Ta₅Ge₃ [I4/mcm] / r2SCAN meta-GGA / volume per atom: 16.5 Å^3/atom
CaPaF6 [Fm-3m] / r2SCAN meta-GGA / density: 3.62 g/cm3 / signed distance to the hull of all other phases (positive above): 46 meV atom⁻¹ / crystal binding energy relative to isolated atoms: 5.85 eV atom⁻¹
Zr₈O₂N₃ [R-3m] / r2SCAN meta-GGA / magnetization M: 0.00 μ_B/atom
Al₃Se₂S₂ [C2/m] / r2SCAN meta-GGA / density: 3.78 g/cm3 / signed distance to the hull of all other phases (positive above): 176 meV atom⁻¹ / crystal binding energy relative to isolated atoms: 4.01 eV atom⁻¹ / density of states at the Fermi level: 0.20 per eV per atom
zinc-blende GaAs [F-43m] / r2SCAN+rVV10 / density: 5.34 g/cm3 / signed distance to the hull of all other phases (positive above): -441 meV atom⁻¹ / crystal binding energy relative to isolated atoms: 3.49 eV atom⁻¹; vs observed: density 5.317 g/cm³ (zinc-blende, X-ray density from lattice constant), cohesive energy 3.34 eV per atom (zincblende)
stannite-type CuZn₂InSe₄ / Boltzmann equation in the hybrid HSE06 / off-diagonal share of the lattice thermal conductivity at room temperature in an HSE06 BTE calculation: 1.88 % / ratio of maximum to minimum directional lattice thermal conductivity at room temperature from the Boltzmann transport equation with HSE06: 1.04 / κL along the lowest-κ direction at room temperature (HSE06, BTE): 7.77 W/(m·K) / mean fractional phonon linewidth ⟨Γ/ω⟩ at room temperature from HSE06: 1.7 % / mean phonon thermal conductivity at room temperature from Boltzmann transport with the HSE06 hybrid functional: 7.87 W/(m·K)
La₂Hf₂O₅S₂ [I4/mmm] / r2SCAN meta-GGA / theoretical Kane energy at the minimum direct band gap: 0.00 eV
ZnInON [Pca21] / strained cells' stresses (r2SCAN+rVV10) / longitudinal elastic modulus (AMSET input): 202 GPa
GaAlP2 [P-4m2] / Boltzmann equation in r2SCAN / Wigner coherence term as a fraction of the total lattice thermal conductivity at room temperature (r2SCAN, Boltzmann transport): 0.10 % / anisotropy factor κ_lat(max)/κ_lat(min) at room temperature from the BTE with the r2SCAN meta-GGA: 1.32 / smallest eigenvalue of the κL tensor at room temperature (r2SCAN-BTE): 43.36 W/(m·K) / average phonon linewidth-to-frequency ratio at room temperature from the Boltzmann transport equation with r2SCAN: 0.44 % / mean phonon thermal conductivity at room temperature calculated with the r2SCAN functional: 52.6 W/(m·K)
Nd₃Mg₃AgCd₂ [P-62m] / r2SCAN meta-GGA (remark: 4f moments left out; the magnetic order is undecided) / largest atomic magnetic moment: 0.14 Bohr magnetons / magnetization: 0.08 T / modulus of the electron spin polarization P(EF): 29 %
Y2CuAu [P21/m] / r2SCAN meta-GGA / bulk modulus B0: 78 GPa
ordered Mg₀.₂Zn₀.₈Te [P3m1] / HSE06 hybrid DFT / theoretical energy gap: 2.29 eV
Ru₃Si₇ [Im-3m], wavelength: 555, thickness: 200 / PBEsol, for the best-conducting or the mean polarisation (remark: above a zero of ε1 at 0.86 eV that is too damped to count) / lowest plasmon energy for the electric field along the most conductive direction or averaged over directions: 20.38 eV
Nb₃Te (221) [Pm-3n] / r2SCAN meta-GGA / surface energy γ: 1.81 J m⁻²
SrGaTaO₅ [C2/c] / r2SCANh (remark: without LO-TO splitting) / ω_max(Γ): 926 cm-1
Fe₄RhGe [P4/mmm] / r2SCAN+DMFT at 600 K with a fixed double counting, paramagnetic, with an assumed rate for phonons / ρ_DMFT(600 K): 122 μΩ-cm / Seebeck coefficient S at T = 600 K from dynamical mean-field theory: 5.5 uV/K